Calculations on a C atom (in C2H4; bonded to 2 H and C, and to O of the surface) of reacted C2H4 (inserted into a surface Si-O bond) on amorphous SiO2 with 4.1 OH per nm² (coverage 0.69 per nm²) with r2SCAN ΔSCF on r2SCAN+rVV10 geometries (remark: not checked against measurements; one small patch, and a learned potential made the glass; the surface is metastable, as it has a lower form; other products may be lower) yield a C 1s core-level shift with respect to C bound to 2 H and another C in gaseous C2H4 of 1.64 eV, an initial-state C 1s CLS vs. C with 2 H and one C as nearest neighbors in C2H4 vapor of 2.57 eV and a core-hole screening contribution to the C 1s binding energy shift with respect to C bound to 2 H and another C in gaseous C2H4 of -0.93 eV.